DFT results

Crystal & Space group & Theory & Result \\
\hline
Sc6C2AsSe3 & C2/m & r²SCAN & interband contribution to ε2 at 3 eV 9.7; interband contribution to ε2 at 5 eV 10 \\
Y3CuAu2Cd2In & Amm2 & r²SCAN & interband contribution to ε2 at 0.5 eV 42; interband contribution to ε2 at 0.75 eV 35; interband contribution to ε2 at 1 eV 31; interband contribution to ε2 at 1.25 eV 27; interband contribution to ε2 at 1.5 eV 23; interband contribution to ε2 at 2 eV 18 \\
Ca3Au2Ge4 & C2/m & r²SCAN & interband contribution to ε2 at 0.5 eV 23; interband contribution to ε2 at 0.75 eV 32; interband contribution to ε2 at 1 eV 28; interband contribution to ε2 at 1.25 eV 17; interband contribution to ε2 at 1.5 eV 13; interband contribution to ε2 at 2 eV 16 \\
Nb2RhPt & P4/mmm & r²SCAN & interband contribution to ε2 at 3 eV 18; interband contribution to ε2 at 5 eV 13 \\
ZrNiRuGa & F-43m & r²SCAN & interband contribution to ε2 at 0.5 eV 42; interband contribution to ε2 at 0.75 eV 40; interband contribution to ε2 at 1 eV 15; interband contribution to ε2 at 1.25 eV 17; interband contribution to ε2 at 1.5 eV 21; interband contribution to ε2 at 2 eV 19 \\
Zr3Ti & Pmmn & r²SCAN & interband contribution to ε2 at 0.5 eV 56; interband contribution to ε2 at 0.75 eV 63; interband contribution to ε2 at 1 eV 51; interband contribution to ε2 at 1.25 eV 43; interband contribution to ε2 at 1.5 eV 33; interband contribution to ε2 at 2 eV 31 \\
Pd3Au2Bi2 & C2/m & r²SCAN & interband contribution to ε2 at 3 eV 15; interband contribution to ε2 at 5 eV 7.1 \\
Sr2MgReO6 & C2/m & r²SCAN & interband contribution to ε2 at 3 eV 0.54; interband contribution to ε2 at 5 eV 2.7 \\
Li9Al4Sn5 & P-3m1 & r²SCAN & interband contribution to ε2 at 3 eV 22; interband contribution to ε2 at 5 eV 3.9 \\
Nb12PtAu3 & Pmmm & r²SCAN & interband contribution to ε2 at 3 eV 17; interband contribution to ε2 at 5 eV 9.4 \\
CaMg4Pt2 & P42/mnm & r²SCAN & interband contribution to ε2 at 3 eV 6.7; interband contribution to ε2 at 5 eV 3.2 \\
V3Ru7 & Immm & r²SCAN & interband contribution to ε2 at 3 eV 35; interband contribution to ε2 at 5 eV 9.0 \\
Nb3GaSi & Cmmm & r²SCAN & interband contribution to ε2 at 3 eV 20; interband contribution to ε2 at 5 eV 11 \\
La2Cu5Si3 & Ibam & r²SCAN & interband contribution to ε2 at 0.5 eV 95; interband contribution to ε2 at 0.75 eV 45; interband contribution to ε2 at 1 eV 32; interband contribution to ε2 at 1.25 eV 22; interband contribution to ε2 at 1.5 eV 14; interband contribution to ε2 at 2 eV 9.7 \\
Mg5AgIn6 & Immm & r²SCAN & interband contribution to ε2 at 3 eV 6.5; interband contribution to ε2 at 5 eV 1.4 \\
Y7Mg & Fm-3m & r²SCAN & interband contribution to ε2 at 3 eV 8.6; interband contribution to ε2 at 5 eV 2.8 \\
Tb3Se4 & I-43d & r²SCAN & interband contribution to ε2 at 0.5 eV 14; interband contribution to ε2 at 0.75 eV 3.3; interband contribution to ε2 at 1 eV 7.5; interband contribution to ε2 at 1.25 eV 5.4; interband contribution to ε2 at 1.5 eV 2.3; interband contribution to ε2 at 2 eV 3.4 \\
CaPtCuGe2 & I-4m2 & r²SCAN & interband contribution to ε2 at 0.5 eV 54; interband contribution to ε2 at 0.75 eV 26; interband contribution to ε2 at 1 eV 20; interband contribution to ε2 at 1.25 eV 13; interband contribution to ε2 at 1.5 eV 9.1; interband contribution to ε2 at 2 eV 9.0 \\
Ni9Zn2Al & P4/mmm & r²SCAN & interband contribution to ε2 at 0.5 eV 42; interband contribution to ε2 at 0.75 eV 61; interband contribution to ε2 at 1 eV 66; interband contribution to ε2 at 1.25 eV 42; interband contribution to ε2 at 1.5 eV 30; interband contribution to ε2 at 2 eV 20 \\
TbFe2B2 & I4/mmm & r²SCAN & interband contribution to ε2 at 3 eV 13; interband contribution to ε2 at 5 eV 8.5 \\
YPd2 & Cmcm & r²SCAN & interband contribution to ε2 at 0.5 eV 19; interband contribution to ε2 at 0.75 eV 21; interband contribution to ε2 at 1 eV 22; interband contribution to ε2 at 1.25 eV 17; interband contribution to ε2 at 1.5 eV 16; interband contribution to ε2 at 2 eV 14 \\
Ca8Au2In & C2/m & r²SCAN & interband contribution to ε2 at 0.5 eV 73; interband contribution to ε2 at 0.75 eV 54; interband contribution to ε2 at 1 eV 36; interband contribution to ε2 at 1.25 eV 26; interband contribution to ε2 at 1.5 eV 17; interband contribution to ε2 at 2 eV 9.5 \\
Sc3Zr8 & C2/m & r²SCAN & interband contribution to ε2 at 0.5 eV 89; interband contribution to ε2 at 0.75 eV 55; interband contribution to ε2 at 1 eV 43; interband contribution to ε2 at 1.25 eV 32; interband contribution to ε2 at 1.5 eV 25; interband contribution to ε2 at 2 eV 16 \\
Ta3Ru & P4/mmm & r²SCAN & interband contribution to ε2 at 3 eV 19; interband contribution to ε2 at 5 eV 14 \\